| compound | system | theory | remark | energy of the transition state relative to the gas-phase reactant [eV] |
|---|---|---|---|---|
| CF$_2$O* → CFO* + F* on Ir(100) | - | RPBE//rev-vdW-DF2 | - | 0.23 |
| surface step chd* → cyclo[CH$_2$CHCHCHCHCH]* + H* on the Rh(111) surface carrying 3.0 preadsorbed PF$_3$ per nm² | 1.01 nm² cell, chd: 1,3-cyclohexadiene | RPBE//rev-vdW-DF2 | any barrier to entering the layer is left out; the saddle is mainly another motion than the bond's breaking | 0.34 |
| dissociation HCOOH* → HCOO* + H* on the Mo(110) surface precovered with 1.1 toluene molecules per nm² | surface cell area 1.75 nm² | RPBE//rev-vdW-DF2 | any barrier to entering the layer is left out | -0.01 |
| reaction Ru(C2H5)Cp(CO)2* → Ru(cyclo[CCHCHCHCH])(C2H5)(CO)2* + H* on Ru(0001) precovered with 3.1 C2H5 per nm² | surface cell area 1.59 nm² | RPBE//rev-vdW-DF2 | any barrier to entering the layer is left out | 1.13 |
| Ni(CO)$_4$(ads) → Ni(CO)$_3$(ads) + CO(ads) on NiSi(111) (Ni/Si termination, Ni precoverage 7.8 nm⁻²) | surface cell area 1.16 nm² | rev-vdW-DF2 | this method missed its lab check on clean surfaces' barriers; the saddle is mainly another motion than the bond's breaking | -2.57 |